Computed values

crystal; symmetry; method; volume [Å³ per atom]
CaAu4ZnIn; I-4m2; r2SCAN meta-GGA; 19.4
Ga₂Al₇As₉; P6₃cm; r²SCAN+rVV10; 22.7
Mn₃Fe₃Si₂P; P-62m; r2SCAN meta-GGA; 11.8
K₇NdIrTa₇O₂₄; P1; r²SCANh; 12.6
CsTe₄; P2₁/c; r²SCAN+rVV10; 40.5
Fe₂Mo₃O₁₂; P2₁/c; r²SCAN+U; 16.3
Y₂Pd₃H₉; P6/mmm; r2SCAN meta-GGA; 14.1
KBa31Ti7PN32; P1; r²SCANh; 20.9
Ac₃ThRh₄; Pmm2; r2SCAN meta-GGA; 25.1
Co₂Pt₃; R-3m; r2SCAN meta-GGA; 13.9
Ba2CuTaNb2O10; P4/mmm; r2SCAN meta-GGA; 15.9
Ga4GeSb2Te; I-42m; r²SCAN+rVV10; 27.3